Computed values

| Crystal | Symmetry | Theory | Volume per atom [Å³ per atom] |
|---|---|---|---|
| WOsSi | Cmcm | r2SCAN | 14 |